Simulation summary

With GGA-PBEsol, we obtain for triclinic Cd3Hg3S2Se4 (space group No. 1) an energy of mixing from Cd3SSe2 and Hg3SSe2 in the Cc structure of 1.025 meV/atom.